DFT results

Compound	Space group	Case	Method	Result
Y₂ScNiCu₂Al₃	Amm2	neutral copper vacancy, 36-atom host supercell	GGA-PBEsol	density of states within about 0.4 eV of the Fermi level 0.737 states/eV per atom
In₃P₂As	P4̄m2	substitutional gallium impurity at the indium site (site 2 of 3), 1 in every 24 substituted	DD-r2SCANH	computed widest gap near the Fermi level 1.059 eV; computed gap between filled and empty levels 1.059 eV